Computed values

compound	system	functional	remark	result
gallium(III) nitride	Ga-site Pt, net spin 2 μB at charge +1 and 3 μB at charge 0	HISS	this method missed its lab check	(1+/0) level relative to the valence band maximum 1.18 eV; (1+/0) level's depth below the conduction band minimum 2.88 eV
Cu atom dissolved interstitially in amorphous HfO2	mean over cells' lowest sites	r²SCAN	not checked against measurements; a learned potential made the glass; charge or spin leaves the guest in some cells	(1+/1−) level relative to the valence band maximum 3.42 eV